DFT results

DFT-r2SCAN run on inverse spinel copper(II) gallate [No. 74] finished: square root of the a-axis mean-square displacement of O at 298 K = 0.069 Å, rms displacement u_rms of O along [010] at T = 298 K = 0.067 Å, rms displacement of O along c at 298 K = 0.074 Å
r²SCAN+rVV10 run on Ag2HgSnTe2S2 [C2] finished: mean on-site interatomic force constant (IFC) for Ag = 49 N/m, mean on-site interatomic force constant (IFC) for Hg = 59 N/m, mean on-site interatomic force constant (IFC) for Sn = 174 N/m, mean on-site interatomic force constant (IFC) for Te = 105 N/m, mean on-site interatomic force constant (IFC) for S = 115 N/m
r²SCAN+SOC run on BaSrMgAsP [Cmc21] finished: intrinsic Seebeck coefficient at 600 K = -435 μV/K, intrinsic Seebeck coefficient at 900 K = -327 μV/K
DFT-r2SCAN run on Ca3Al3N5 [No. 2] finished: mean on-site interatomic force constant (IFC) for Ca = 125 N/m, mean on-site interatomic force constant (IFC) for Al = 359 N/m, mean on-site interatomic force constant (IFC) for N = 247 N/m